{"compound": "D03 AlCu3", "system": "+2% biaxial strain parallel to (111)", "method": "PBEsol", "volume [Å³ per atom]": 12.4}
{"compound": "tetragonal LiNaSe", "space_group": "P4_2/mmc, tetragonal", "method": "PET-MAD-S 1.6 (machine-learned potential)", "volume [Å³ per atom]": 22.3}